Simulation summary

Be₂(BO₃)F (R-3c) / DFT-r2SCAN / polaron effective mass mp* (holes) 6.5 mₑ